Computed values

formula  symmetry  functional  result
Mn3As  Cmcm  DFT (r2SCAN)  As-site V_zz -2.19 ×10²¹ V/m²; quadrupole asymmetry parameter for arsenic 0.09; absolute value of eQV_zz/h at the arsenic nucleus 16.4 MHz; max. NQR freq. (As) 8.23 MHz
K2LiVSe4  Fddd  r²SCAN+rVV10  K-site V_zz 0.79 ×10²¹ V/m²; quadrupole asymmetry parameter for potassium 0.42; absolute value of eQV_zz/h at the potassium nucleus 1.15 MHz; max. NQR freq. (K) 0.592 MHz; Li-site V_zz -0.052 ×10²¹ V/m²; quadrupole asymmetry parameter for lithium 0.43
Ba2AtBrF2  P4mm  r²SCAN+rVV10  At-site V_zz 5.46 ×10²¹ V/m²; quadrupole asymmetry parameter for astatine 0.00; Br-site V_zz -4.70 ×10²¹ V/m²; quadrupole asymmetry parameter for bromine 0.00; absolute value of eQV_zz/h at the bromine nucleus 35.1 MHz; max. NQR freq. (Br) 17.6 MHz
RbKGeSe2S  C2/m  r²SCAN+rVV10  Rb-site V_zz 2.62 ×10²¹ V/m²; quadrupole asymmetry parameter for rubidium 0.77; absolute value of eQV_zz/h at the rubidium nucleus 8.46 MHz; max. NQR freq. (Rb) 4.63 MHz; K-site V_zz 0.85 ×10²¹ V/m²; quadrupole asymmetry parameter for potassium 0.92
K4BiPu3Se8  R-3m  r²SCAN+rVV10  Bi-site V_zz -8.82 ×10²¹ V/m²; quadrupole asymmetry parameter for bismuth 0.00; absolute value of eQV_zz/h at the bismuth nucleus 90.0 MHz; max. NQR freq. (Bi) 15.0 MHz
CaHf3N4  P63/mmc  DFT (r2SCAN)  Ca-site V_zz -3.76 ×10²¹ V/m²; quadrupole asymmetry parameter for calcium 0.00; absolute value of eQV_zz/h at the calcium nucleus 3.71 MHz; max. NQR freq. (Ca) 0.794 MHz
Ba3RhAg  P21/m  DFT (r2SCAN)  Rh-site V_zz 1.97 ×10²¹ V/m²; quadrupole asymmetry parameter for rhodium 0.62; Ag-site V_zz -4.77 ×10²¹ V/m²; quadrupole asymmetry parameter for silver 0.91
KZn(BH4)Cl2  P21/m  DFT (r2SCAN)  K-site V_zz -1.25 ×10²¹ V/m²; quadrupole asymmetry parameter for potassium 0.52; absolute value of eQV_zz/h at the potassium nucleus 1.82 MHz; max. NQR freq. (K) 0.948 MHz; Zn-site V_zz 9.81 ×10²¹ V/m²; quadrupole asymmetry parameter for zinc 0.36
BaCeAgSe2S  Cmcm  r²SCAN+rVV10  Ag-site V_zz -1.91 ×10²¹ V/m²; quadrupole asymmetry parameter for silver 0.51; Ba-site V_zz -1.35 ×10²¹ V/m²; quadrupole asymmetry parameter for barium 0.40; absolute value of eQV_zz/h at the barium nucleus 7.70 MHz; max. NQR freq. (Ba) 3.95 MHz
BaNi5Ge2  Immm  DFT (r2SCAN)  Ba-site V_zz -9.18 ×10²¹ V/m²; quadrupole asymmetry parameter for barium 0.35; absolute value of eQV_zz/h at the barium nucleus 52.4 MHz; max. NQR freq. (Ba) 26.7 MHz; Ge-site V_zz 3.81 ×10²¹ V/m²; quadrupole asymmetry parameter for germanium 0.47
Y2MnNi3As4  P-4m2  DFT (r2SCAN)  Y-site V_zz 0.35 ×10²¹ V/m²; quadrupole asymmetry parameter for yttrium 0.82; Mn-site V_zz -0.16 ×10²¹ V/m²; quadrupole asymmetry parameter for manganese 0.00; absolute value of eQV_zz/h at the manganese nucleus 1.28 MHz; max. NQR freq. (Mn) 0.384 MHz
Sr5Sn2As6  Pbam  r²SCAN+rVV10  Sn-site V_zz -4.90 ×10²¹ V/m²; quadrupole asymmetry parameter for tin 0.55
Rb2WO2F4  C2/m  DFT (r2SCAN)  Rb-site V_zz 1.09 ×10²¹ V/m²; quadrupole asymmetry parameter for rubidium 0.54; absolute value of eQV_zz/h at the rubidium nucleus 3.53 MHz; max. NQR freq. (Rb) 1.85 MHz; W-site V_zz -103 ×10²¹ V/m²; quadrupole asymmetry parameter for tungsten 0.07
La5InSe8  I-4  r²SCAN+rVV10  In-site V_zz 3.48 ×10²¹ V/m²; quadrupole asymmetry parameter for indium 0.00; absolute value of eQV_zz/h at the indium nucleus 65.0 MHz; max. NQR freq. (In) 10.8 MHz
MnFe5Pt6  Cmmm  DFT (r2SCAN)  Mn-site V_zz -1.97 ×10²¹ V/m²; quadrupole asymmetry parameter for manganese 0.43; absolute value of eQV_zz/h at the manganese nucleus 15.7 MHz; max. NQR freq. (Mn) 4.56 MHz
ordered Ni3Sn0.5Ge0.5  P-6m2  DFT (r2SCAN)  Sn-site V_zz -1.46 ×10²¹ V/m²; quadrupole asymmetry parameter for tin 0.00; Ge-site V_zz -2.48 ×10²¹ V/m²; quadrupole asymmetry parameter for germanium 0.00; absolute value of eQV_zz/h at the germanium nucleus 11.7 MHz; max. NQR freq. (Ge) 1.96 MHz
TaV2Co5  I4/mmm  DFT (r2SCAN)  Ta-site V_zz -10.2 ×10²¹ V/m²; quadrupole asymmetry parameter for tantalum 0.00; absolute value of eQV_zz/h at the tantalum nucleus 781 MHz; max. NQR freq. (Ta) 167 MHz; V-site V_zz 1.08 ×10²¹ V/m²; quadrupole asymmetry parameter for vanadium 0.00
Zr2TiPd4P4  Pm  DFT (r2SCAN)  Ti-site V_zz -1.82 ×10²¹ V/m²; quadrupole asymmetry parameter for titanium 0.04; absolute value of eQV_zz/h at the titanium nucleus 10.9 MHz; max. NQR freq. (Ti) 2.34 MHz
KTlHfCl6  P-31c  r²SCAN+rVV10  K-site V_zz 1.06 ×10²¹ V/m²; quadrupole asymmetry parameter for potassium 0.00; absolute value of eQV_zz/h at the potassium nucleus 1.54 MHz; max. NQR freq. (K) 0.772 MHz; Tl-site V_zz 4.98 ×10²¹ V/m²; quadrupole asymmetry parameter for thallium 0.00
CuGeSe3  P21/m  r²SCAN+rVV10  Cu-site V_zz 0.72 ×10²¹ V/m²; quadrupole asymmetry parameter for copper 0.31; absolute value of eQV_zz/h at the copper nucleus 3.85 MHz; max. NQR freq. (Cu) 1.96 MHz; Ge-site V_zz -1.66 ×10²¹ V/m²; quadrupole asymmetry parameter for germanium 0.62
TlInMo2O8  Pnma  DFT (r2SCAN)  Tl-site V_zz -7.10 ×10²¹ V/m²; quadrupole asymmetry parameter for thallium 0.60; In-site V_zz 1.58 ×10²¹ V/m²; quadrupole asymmetry parameter for indium 0.85; absolute value of eQV_zz/h at the indium nucleus 29.6 MHz; max. NQR freq. (In) 4.62 MHz
Ag3OsI2F6  C2/m  DFT (r2SCAN)  I-site V_zz 21.5 ×10²¹ V/m²; quadrupole asymmetry parameter for iodine 0.57; absolute value of eQV_zz/h at the iodine nucleus 357 MHz; max. NQR freq. (I) 101 MHz
LaSc4Cu5  P4/mmm  DFT (r2SCAN)  La-site V_zz -21.2 ×10²¹ V/m²; quadrupole asymmetry parameter for lanthanum 0.00; absolute value of eQV_zz/h at the lanthanum nucleus 105 MHz; max. NQR freq. (La) 22.6 MHz
TlCr3S5  C2/m  DFT (r2SCAN)  Tl-site V_zz -6.26 ×10²¹ V/m²; quadrupole asymmetry parameter for thallium 0.02
TlBaCu2Cl6  C2/c  r²SCAN+U+rVV10  Cu-site V_zz 3.36 ×10²¹ V/m²; quadrupole asymmetry parameter for copper 0.91; absolute value of eQV_zz/h at the copper nucleus 17.9 MHz; max. NQR freq. (Cu) 10.1 MHz
C16H10AgClN2O4  Pc  r²SCAN+rVV10  Ag-site V_zz -17.6 ×10²¹ V/m²; quadrupole asymmetry parameter for silver 0.16; Cl-site V_zz -0.51 ×10²¹ V/m²; quadrupole asymmetry parameter for chlorine 0.80; absolute value of eQV_zz/h at the chlorine nucleus 1.02 MHz; max. NQR freq. (Cl) 0.560 MHz
Ti2RhGe2  C2/m  DFT (r2SCAN)  Rh-site V_zz 2.35 ×10²¹ V/m²; quadrupole asymmetry parameter for rhodium 0.90
Cs2Mn3InF12  R-3m  r²SCAN+U  Cs-site V_zz 0.00 ×10²¹ V/m²; Mn-site V_zz -0.83 ×10²¹ V/m²; quadrupole asymmetry parameter for manganese 0.69; absolute value of eQV_zz/h at the manganese nucleus 6.59 MHz; max. NQR freq. (Mn) 1.83 MHz; In-site V_zz 3.74 ×10²¹ V/m²
CeYSeS  R3m  DFT (r2SCAN)  Y-site V_zz 0.19 ×10²¹ V/m²; quadrupole asymmetry parameter for yttrium 0.75; Se-site V_zz 0.79 ×10²¹ V/m²; quadrupole asymmetry parameter for selenium 0.18; S-site V_zz -0.26 ×10²¹ V/m²; quadrupole asymmetry parameter for sulfur 0.04
ScCoAl  Pnma  DFT (r2SCAN)  Sc-site V_zz 1.68 ×10²¹ V/m²; quadrupole asymmetry parameter for scandium 0.72; absolute value of eQV_zz/h at the scandium nucleus 8.94 MHz; max. NQR freq. (Sc) 1.81 MHz; Co-site V_zz 3.00 ×10²¹ V/m²; quadrupole asymmetry parameter for cobalt 0.57
AgIn6Ga2  C2/m  DFT (r2SCAN)  Ag-site V_zz -6.24 ×10²¹ V/m²; quadrupole asymmetry parameter for silver 0.12; Ga-site V_zz -3.91 ×10²¹ V/m²; quadrupole asymmetry parameter for gallium 0.44; absolute value of eQV_zz/h at the gallium nucleus 16.2 MHz; max. NQR freq. (Ga) 8.33 MHz
SrTe3O8  C2/c  DFT (r2SCAN)  Sr-site V_zz 5.23 ×10²¹ V/m²; quadrupole asymmetry parameter for strontium 0.41; absolute value of eQV_zz/h at the strontium nucleus 38.5 MHz; max. NQR freq. (Sr) 6.34 MHz